DFT results

Crystal & Symmetry & System & Theory & Remark & Result \\
\hline
Rb2MoF8 & Pnma & (011) surface & r2SCAN+rVV10 & about 0.4 eV more on a face of like energy; the crystal distorts in a learned potential & electron affinity χ from a semilocal functional 4.83 eV; semi-local DFT ionization potential (IP) 7.68 eV \\
Sc3AgS & Pnma, no. 62 & - & DFT (r2SCAN) & - & average volume per atom 21 Å3/atom \\
K3Eu(PO4)2 & P2_1/m, no. 11 & - & DFT (r2SCAN) & - & G 31 GPa; modulus of elasticity 79 GPa \\
Zn3TeSe2 & Cc & (010) surface & RPBE & - & DFT (RPBE) adsorption energy for H* 1.66 eV \\
MgTeO4 & P2_1/c, no. 14 & - & DFT (r2SCAN) & - & mass per unit volume 5.36 g/cm3; energy above the convex hull of competing phases -53 meV/atom; cohesive energy 4.33 eV/atom \\
CuBSeS & Cc, no. 9 & - & DFT (r2SCAN) & - & minimum site-exchange energy of two unlike atoms 2.26 eV \\
PbCu2SiS4 & P3_221, no. 154 & - & DFT (PBEsol) & - & magnetic moment 0.0 Bohr magnetons per atom \\
Ga27As26N(1 1 0) & F-43m, no. 216 & - & RPBE & - & DFT (RPBE) adsorption energy for O* 0.76 eV; CO adsorption energy using the revised PBE functional of Hammer, Hansen and Nørskov -0.09 eV; RPBE adsorption energy of O relative to that of CO 0.85 eV \\
Zr4Ru2In5(1 0 0) & P2/m, no. 10 & - & DFT (r2SCAN) & - & adsorption energy of intact H2 (r²SCAN) -0.27 eV \\
Sr2ZnP2(1 3 0) & Cmc2_1, no. 36 & - & r2SCAN+rVV10 & - & ionization potential 3.2 eV \\
LiNb3O8 & P2_1/c, no. 14 & native Nb interstitial & the study of a defect in DD-RSH-CAM (with r2SCAN's lattice and size correction) & - & donor level below the CBM (DD-RSH-CAM) 0.97 eV; defect acceptor level above the VBM (DD-RSH-CAM) 4.91 eV; distance of the deepest charge transition level from the closer band edge, calculated with DD-RSH-CAM 1.95 eV \\
stillwellite-type LaGeBO5 & P3_1, no. 144 & - & r2SCAN+rVV10 & - & enthalpy of formation -2.8 eV/atom \\